First-principles data

Q: What does ωB97M-V//ωB97X-D3(BJ) give for the metathesis reaction TaH2Cl3 + AlH3 → TaH3Cl2 + AlH2Cl in the gas phase (remark: not checked against measurements)?
A: The enthalpy of reaction at 298 K is -18.6 kJ mol⁻¹, the Gibbs free energy of reaction at 100 °C and 1 bar is -26.9 kJ mol⁻¹, the Gibbs free energy of reaction at 200 °C and 1 bar is -29.4 kJ mol⁻¹, the Gibbs free energy of reaction at 300 °C and 1 bar is -31.9 kJ mol⁻¹ and the Gibbs free energy of reaction at 400 °C and 1 bar is -34.5 kJ mol⁻¹.

Task: estimate the LAK on r2SCAN geometries result for a Zn atom (bonded to 4 O; to 5 O without the defect; 2.37 Å from the defect) at an O vacancy (charge +2; the missing O was bonded to 2 Ga and 2 Zn; nearest metals Ga at 2.2 Å, Zn at 2.4 Å, Ga at 2.4 Å, Zn at 2.7 Å and Zn at 2.8 Å) in gallium zinc oxide (amorphous, 2 Ga per 1 Zn) (remark: such values missed their lab check; a learned potential made the glass).
Answer: ⁶⁷Zn NMR quadrupolar coupling parameter C_Q -30.0 MHz

Task: estimate the r2SCAN+rVV10 on r2SCAN geometries result for amorphous SiO2 (densified) containing one interstitial La atom (net charge 0, mean of per-cell minimum-energy sites) (remark: not checked against measurements; the glass is a bond-switching model).
Answer: heat of solution relative to bulk La -0.19 eV and incorporation energy relative to an isolated La atom -4.40 eV

Task: estimate the HSE06//r2SCAN+rVV10 result for the removal of one surface atom as HfBr4(g) on initially bare amorphous HfO2, after adsorbing 5.0 HBr per nm² (1.20 nm² cell) (remark: not checked against measurements; a rebuilt layer, which a real surface needn't reach; an upper bound; one patch of a glass that a learned potential made).
Answer: E_rem, lowest value among the sites found, any ligands sourced from the surface 3.05 eV

Task: estimate the HSE06 on r2SCAN geometries result for a Zn atom (bonded to 4 O; 3.76 Å from the defect) at an O vacancy (charge +2; the missing O was bonded to 1 Ga and 3 Zn; nearest metals Zn at 2.1 Å, Zn at 2.3 Å, Zn at 2.5 Å, Ga at 3.1 Å and Zn at 3.3 Å) in gallium zinc oxide (amorphous, 1 Ga per 2 Zn) (remark: such values missed their lab check; a learned potential made the glass; includes a lasting rearrangement of the glass).
Answer: ⁶⁷Zn NMR quadrupolar coupling parameter C_Q -11.9 MHz

Q: What does optB88-vdW//rev-vdW-DF2 give for TaBr5 adsorbed on the Si-terminated TaSi2(10-12) surface pre-covered by 17.7 Ta nm⁻² (surface cell area 1.53 nm²) (remark: the same calculation in rev-vdW-DF2 missed its lab check on clean surfaces; the surface itself rearranges; an adsorbed state may be short-lived; it may split as it lands; the layer has a lower arrangement that the search missed)?
A: The ΔE_ads (negative for stable adsorption) is -6.48 eV.

Task: estimate the r2SCAN+rVV10 result for the reaction Ni* + Hhfac(g) → Ni(hfac)(g) + 0.5 H2(g) at the added Ni atom (originally bonded to 3 Ni) on Ni(111) with an adatom (1.30 nm² cell) (remark: not checked against measurements).
Answer: net reaction energy per atom removed 1.02 eV

Task: estimate the PBEsol ΔSCF on r2SCAN geometries result for an Al atom (bonded to 1 O at 1.86 Å and 6 Ti at 2.73 to 3.18 Å; 2.8 Å from the defect's centre; in the electrode's outer plane) at Si on Ti's site (in the electrode's outer plane) in a stack of monoclinic-phase HfO2(001) capacitor with Ti3AlC(001) electrodes (remark: atoms' shifts narrowly missed their lab check; one small model of the interface; atoms move off their sites; the stack's own moments are left out).
Answer: Al 2p BE (vs. E_F, calibrated to one measured line) 73.30 eV

Q: What does r2SCAN+rVV10 give for a bilayer of GaSe-type GaInS2 (S-In-Ga-S from the bottom) on SnS2 with its upper layer shifted 1/6 of the cell's long diagonal from AbC CbbC stacking (sites lettered bottom to top, anions in capitals, strained to a common lattice, AbC AccA at 1/3) (remark: not checked against measurements)?
A: The energy relative to AbC AccA stacking is 45.44 meV per unit cell, the interlayer spacing d (between the facing atomic planes) is 3.458 Å and the dipole potential step (upper vacuum relative to lower vacuum) is 421.4 mV.

Task: estimate the rev-vdW-DF2 result for an ordered monolayer of the phosphonic acid C8H19O3P (R-PO(OH)2 → RPO3H* + ½ H2, R = octyl) on bare θ-TaN(0001), Ta termination (areal density 3.36 nm⁻², 1-molecule supercell) (remark: a packing that reacted further is lower, so the layer may not last).
Answer: no. of gauche bonds in tails 0 per cell, average number of molecule–surface bonds 3 per molecule and mean O_ads–Ta_surf bond length 2.27 Å

Q: What does rev-vdW-DF2 give for the WOF4* + H* → WOF3* + HF* step on Si-terminated WSi2(112) (tetragonal phase) at 7.2 nm⁻² H precoverage (surface cell area 1.24 nm²) (remark: this method missed its lab check on clean surfaces' barriers; the layer rearranges into a higher form than its reference, and a lower one may exist)?
A: The transition-state energy relative to the separately adsorbed reactants is 1.41 eV.

Task: estimate the DD-PBE0 on HSE06 geometries result for Mg on Zn's site next to Sn on Zn's site in wurtzite ZnO (space group P63mc) (charge +1, spin 1/2, about Cs symmetry, nucleus: O with 1 Sn at 2.02 Å and 3 Zn at 2.04 to 2.05 Å, 2.02 Å from the atom with the most spin, mean of 2 alike) (remark: probably depends on the cell's size).
Answer: isotropic ¹⁷O HFCC -138 MHz, ¹⁷O dipolar hyperfine coupling T (A∥ = a_iso + 2T) -10.5 MHz, electric quadrupole interaction constant eQV_zz/h of O-17 -2.65 MHz and ∫(ρ↑ − ρ↓) dV over the atom's Voronoi cell 0.080 electrons

Task: estimate the binary-encounter-Bethe (BEB) theory on Hartree-Fock orbitals with an ωB97M-V threshold result for gaseous BBr3(NCMe) (name: (acetonitrile)tribromoboron) (remark: this method missed its lab check).
Answer: peak electron-impact total ionization cross section (TICS) 20.0 Å²

Q: What does HISS give for the O-site Cl dopant in amorphous InGaZnO (In/Ga/Zn = 3/1/1) (original O-site coordination: 1 Ga + 2 In at 1.83, 2.07 and 2.20 Å, respectively) (remark: a learned potential made the glass; not checked against measurements; one site in one model; includes a lasting rearrangement of the glass)?
A: The ΔE_rxn of O vacancy filling (½Cl2 reference, charge 0 → +1, E_F = E_C, negative when favored) is -2.02 eV and the ΔE_rxn of O vacancy filling (½Cl2 reference, charge +2 → +1, E_F = E_C, negative when favored) is -2.98 eV.

Q: What does r2SCAN + T-matrix and Boltzmann transport give for interstitial Pt in Ge (germanium) (charge state 0, defect concentration 1×10²⁰ cm⁻³, T = 300 K, within the RTA) (remark: this method missed its lab check)?
A: The frequency below which phonons carry 50% of the heat is 1.3 THz and the Λ_ph at 50% cumulative κ_ph is 330 nm.

Q: What does r2SCAN molecular dynamics give for the recoil ejection of Al from the surface of AlN(10-10) fully terminated with OH on the top Al atoms and H on the top N atoms, one per atom (primary knock-on atom Al, 3.09 Å deeper than the outermost atom, 4 Al–N bonds to the slab, directed along the normal toward vacuum, 0.93 nm² cell, 0 K) (remark: not checked against measurements; it probably has to squeeze past another atom; a weaker kick sends it skimming sideways, and might free it in the end; from the kinematics of one elastic head-on hit from behind, so not a sputtering threshold)?
A: The minimum He ion energy needed to transfer the threshold recoil energy is 54.8 eV, the minimum Ne ion energy needed to transfer the threshold recoil energy is 25.2 eV, the minimum Ar ion energy needed to transfer the threshold recoil energy is 25.6 eV, the minimum Kr ion energy needed to transfer the threshold recoil energy is 33.4 eV, the minimum Xe ion energy needed to transfer the threshold recoil energy is 43.6 eV and the knock-on threshold (incident electron energy) is 245 keV.

Task: estimate the r2SCAN on r2SCAN+rVV10 geometries result for reacted CO (inserted into a surface Si-Si bond) on clean Si(111)-(2×2) adatom–rest-atom surface (θ = 0.65 nm⁻²) (remark: the real surface's full reconstruction is left out; other products may be lower).
Answer: adsorbate-induced vacuum level shift relative to the adsorbate-free surface 0.20 eV

Task: estimate the PBEsol on rescaled r2SCAN geometries result for an additional H atom in a-W2C (in one simulation cell, at the highest saddle point of the most favorable long-range diffusion path, 1.75, 1.84 and 2.12 Å from neighboring W atoms, excluding zero-point energy) (remark: not checked against measurements; for H in metallic glasses such barriers are mostly above the measured ones; a learned potential made the glass).
Answer: activation energy for permeation per atom relative to H2 gas 0.64 eV and E_a,diff 0.85 eV

Task: estimate the r2SCAN+rVV10 with HSE06 band edges result for Be incorporated on the Al sublattice in ordered AlSb0.75As0.25 (space group P-43m) (chemically ordered alloy, elemental reservoirs (Δμ_i = 0 for all species)) (remark: not checked against measurements).
Answer: formation energy for E_F in the middle of the band gap 0.79 eV and favored charge state for the Fermi level at the gap center -1 e

Task: estimate the LAK with a full core hole on r2SCAN geometries result for an O atom (neighbours In at 2.14 Å (which has 5 O), In at 2.19 Å (5 O), In at 2.31 Å (4 O), In at 2.54 Å (6 O); 2.1 Å from the defect) at an O vacancy (charge 0; the missing O was bonded to 3 In; nearest metals In at 1.9 Å, In at 2.0 Å, In at 2.5 Å, Zn at 3.0 Å and Zn at 3.1 Å) in amorphous In-Zn oxide (In:Zn = 2:1) (1 eV broadening, energy scale calibrated to ZnO's measured peak) (remark: such values missed their lab check; a learned potential made the glass).
Answer: O K-edge absorption onset at a cross section of 0.25 Mb 530.78 eV, O K-edge absorption centroid position in the 528–548 eV window 537.82 eV, energy of the 1st of 3 peaks in the oxygen K-edge X-ray absorption spectrum 532.2 eV, O K-edge absorption peak energy (2nd of 3 peaks) 537.5 eV and energy of the 3rd of 3 peaks in the O K-edge XAS spectrum 543.2 eV

Task: estimate the r2SCAN on HSE06 geometries result for the complex formed by Cl incorporated on the O sublattice and N incorporated on the O sublattice in monoclinic zirconium(IV) oxide (charge +1, spin 1/2, on the O site with 3 Zr at a mean 2.09 Å and the O site with 3 Zr at a mean 2.09 Å, about C1 symmetry, nucleus: O with 3 Zr at 2.10 to 2.13 Å, 2.72 Å from the atom with the most spin) (remark: this charge is never the stable one; in a test radical the isotropic part was over 25% off the all-electron value).
Answer: isotropic ¹⁷O HFCC -20.3 MHz and ¹⁷O dipolar hyperfine coupling T (A∥ = a_iso + 2T) -7.07 MHz

Q: What does rev-vdW-DF2 give for the F in-diffusion saddle point for the Sc termination of ScSi(010) (axes c < a < b, the most weakly bound atom of an adsorbed layer of 5.2 F atoms/nm² (3 per cell), with the others left on the surface, between its most stable site on the surface and that up to 2.15 Å deep) (remark: the saddle leads to a state with another adatom moved)?
A: The F local-mode frequency, lower of two normal to the migration path, host frozen is 257 cm-1 and the F vibrational frequency (higher of two transverse modes, frozen lattice) is 389 cm-1.

Q: What does DFT-r2SCAN give for S incorporated on the O sublattice in rutile tin(IV) oxide (space group P42/mnm) (total spin moment of 1 μB in the +5 charge state and 0 μB in the +4 charge state) (remark: one charge is never the lowest (negative U); the same atoms are lower as another defect; it has rearranged away from the named sites; an unsure charge correction; one charge would lose its carrier to a band; from an extrapolated curve; such barriers missed their lab check, and real ones can be far lower)?
A: The height of the crossing point above the initial-state minimum in the configuration coordinate diagram, electron capture at q = +5 is 0.09 eV, the Marcus activation energy for electron capture by the defect in charge state +5 is 0.06 eV and the hole capture barrier from Marcus theory (initial charge state +4) is 0.39 eV.

Q: What does HSE06 on r2SCAN+rVV10 geometries give for Ga-doped monoclinic ZrO2 (P21/c) with Ga on 12.5% of cation sites and charge-compensating vacancies on 3.12% of O sites (ε_xx = ε_yy = 0% referred to the polar phase's (111) plane, this phase's own lowest-energy orientation, one SQS realization, Zr28Ga4O62) (remark: not checked against measurements; the monoclinic phase is strongly distorted)?
A: The calculated E_g (counting any defect levels) is 5.3 eV.

Q: What does DFT-r2SCAN give for Ti diffusion via vacancies in HfC (hafnium(IV) carbide) (space group Fm-3m) (substitutional on the Hf site, paired with a Hf vacancy, chemical potentials limited by the elemental phases or spontaneous vacancy formation, competing compounds neglected) (remark: this method missed its lab check; a lower path may be missing; diffusion in real samples may be far faster)?
A: The Q with thermal equilibrium vacancies (Hf-rich limit) is 13.38 eV and the Q with thermal equilibrium vacancies (C-rich limit) is 11.93 eV.

Task: estimate the r2SCAN-D4//ωB97X-D3(BJ) result for the gas-phase oxidative addition Rh(EtCp)(CO) + HBr → RhH(EtCp)Br(CO) (remark: the same calculation in ωB97M-V missed its lab check on transition metals' reaction enthalpies).
Answer: enthalpy of reaction at 298 K -208.1 kJ mol⁻¹

Task: estimate the DFT-PBEsol result for substitutional Mo on Al sites at the NiAl(110)/O-terminated α-quartz SiO2(0001) coincidence interface (area per solute 1.74 nm², supercell with 15:8 surface cells, rotation angle 30°, in-plane strains in SiO2 of 2.9% and 0.8%) (remark: not checked against measurements; an idealized interface, with no sites tried inside the SiO2; the partner has distorted).
Answer: energy change on moving the solute from a substitutional site in bulk NiAl to the most stable segregation site -0.56 eV

Task: estimate the DFT-HSE06 result for a Si atom (bonded to 1 O at 1.64 Å and 2 Si at 2.32 Å; 0.0 Å from the defect's centre; 0.6 Å into the Si from the Si/SiO2 interface at the channel's upper face) at a Si dangling bond (backed by two Si and one O) (charge 0; spin moment 1 μB; 0.6 Å into the Si from the Si/SiO2 interface at the channel's upper face) in a stack of Al2O3/SiO2/Si(001) (remark: one small model of the interface).
Answer: q_Si (IAO, ground state) 0.53 e

Q: What does DFT-PBEsol give for TaAl3 (tantalum trialuminide) (space group I4/mmm) (D0₂₂, strain along the (001) normal only, in-plane cell frozen) (remark: past the first instability in r2SCAN)?
A: The tensile stress (true) at 18% extension is 29.4 GPa, the tensile stress (true) at 21% extension is 30.5 GPa, the tensile stress (true) at 24% extension is 31.0 GPa, the tensile stress (true) at 27% extension is 30.8 GPa and the tensile stress (true) at 30% extension is 30.1 GPa.

Q: What does r2SCAN+rVV10 give for cubic rocksalt (B1) ZnO with 16.7% manganese substitution on the cation sublattice (cell and ions relaxed to zero stress, single Zn40Mn8O48 SQS cell)?
A: The mean q_B(Zn) is 1.33 e, the mean q_B(Mn) is 1.49 e and the mean q_B(O) is -1.35 e.

Task: estimate the DFT-PBEsol result for Zn interface diffusion at the Cu(111) ∥ Ti(0001) CSL interface (4:3 interface supercell, azimuthal rotation 30°, misfit strain of -0.6% and -0.6% taken up by Ti) (remark: the same calculation in r2SCAN missed its lab check; an idealized interface).
Answer: E_m(Zn_Cu–V_Cu) along [-101] 0.77 eV and E_m(Zn_Cu–V_Cu) along [1-21] 0.77 eV

Task: estimate the DFT-HSE06 result for the complex formed by Zr incorporated on the Al sublattice and Zr incorporated on the Al sublattice in corundum (aluminum(III) oxide) (charge -1, spin 1/2, about Ci symmetry, nucleus: Zr with 6 O at 2.07 to 2.23 Å, part of the defect and with the most spin, mean of 2 alike) (remark: hardly checked against measurements for such a metal; much of the isotropic part may be the PAW potential's error; the isotropic part is numerically unsure by about 3 MHz; the orbital term is left out, and may be large; the isotropic part lacks core polarization).
Answer: A(⁹¹Zr) principal value (smallest in magnitude) 7.90 MHz, ⁹¹Zr hyperfine interaction tensor eigenvalue of second-largest magnitude 22.0 MHz and zirconium-91 principal hyperfine coupling (largest in magnitude) 48.1 MHz